Simulation summary

According to harmonic transition-state theory on r²SCAN+rVV10//rev-vdW-DF2, the reaction Mo(PhEt)2* → Mo(PhEt)* + PhEt* on Mo(110) precovered with 9.1 H per nm² (1.75 nm² cell, PhEt: ethylbenzene) (remark: the same calculation in rev-vdW-DF2 missed its lab check on clean surfaces' barriers; the path may rise further; any barrier to entering the layer is left out; only an estimate, as no saddle converged; may be too fast, as any rise to the separated fragments isn't counted) has a log10 of the reactive sticking probability at 300 °C, assuming no blocking by the layer of 0.0.